- B32 LiGa(100) deposited on tetragonal Cu2CdSiTe4(001): r2SCAN+rVV10 with HSE06 band edges (remark: this method failed a lab check: a barrier's change between two metals on one substrate) n-type Schottky barrier height 0.447 eV, p-type Schottky barrier height 0.693 eV